Compound & Symmetry & System & Method & Remark & Result & experiment \\
\hline
B3 BeS & - & - & DFT-PBEsol & - & volume 14 Å³ per atom & - \\
ScTaO4 & C2/c & -1.2% biaxial strain in the (001) plane & DFT-PBEsol & - & theoretical band gap 3.7 eV & - \\
SnSi5C6 & P3m1 & -0.8% isotropic strain within the (0001) plane & DFT-PBEsol & - & lowest optical phonon at the zone centre (negative if imaginary) 92.50 cm⁻¹; mean lattice thermal conductivity at 300 K 160.3 W/(m K); lattice thermal conductivity across the c axis at 300 K 210.0 W/(m K); mean lattice thermal conductivity at 300 K with a single isotope of each element 199.0 W/(m K) & - \\
SnGe3Si6 & R3m & - & DFT-PBEsol & - & volume 22 Å³ per atom & - \\
VRuAuZn & F-43m & - & MACE-MPA-0 (machine-learned potential) & doubtful: the cell is unstable against strain in DFT & elastic constant C11 156.1 GPa; elastic constant C12 175.1 GPa; elastic constant C44 29.88 GPa & - \\
antifluorite Mg2C & - & +2.25% isotropic strain within the (110) plane & DFT-PBEsol & - & volume 14 Å³ per atom & - \\
Mn2CoB2 & Cmmm & - & DFT-HSE06 & - & volume 10 Å³ per atom & - \\
Ba2SrMn2O8 & R-3m & -1.5% isotropic strain within the (0001) plane & HSE12 & - & theoretical band gap 4.0 eV & - \\
Cu & - & - & WC & - & density of states within about 0.2 eV of the Fermi level 0.300 states/eV per atom; mean Fermi velocity 10.85 10⁵ m/s; Drude plasma energy (mean over directions) 9.046 eV; resistivity times mean free path, ρλ (mean over directions) 6.564 10⁻¹⁶ Ω m² & plasma energy = 8.9 eV \\
RbAuSeTe2 & C2/c & - & DFT-r2SCAN & - & volume 36 Å³ per atom & - \\
NaMgAsO4 & I-4 & at 5 GPa & DFT-r2SCAN & - & change in volume -8.799 % & - \\
MgZn4Se3Te2 & R3m & biaxially strained by +2% in the (0001) plane, cell otherwise fixed & DFT-PBEsol & - & lowest optical phonon at the zone centre (negative if imaginary) 27.80 cm⁻¹ & - \\